Ca2PF(010) slab (Pmmn), 8.5 Å thin film by PBEsol -> VBM depth below vacuum 2.13 eV